Al replacing Ga, with added F, close to the interface of the a-SiO₂/a-InGaZnO₄ heterostructure, model no. 2, d_int = 6.4 Å (in a-InGaZnO₄, from interface #1); HISS (remark: one site in one model; includes a wider rearrangement of the stack; its depth differs with its charge; not checked against measurements); ΔE_pass relative to F₂ molecules, EF at mid-gap of a-InGaZnO₄ (negative = exothermic): -1.76 eV; ΔE of the reaction defect + HF → passivated defect + 1/2 H₂ at EF = midgap of amorphous InGaZnO₄ (ΔE < 0 exothermic): 1.28 eV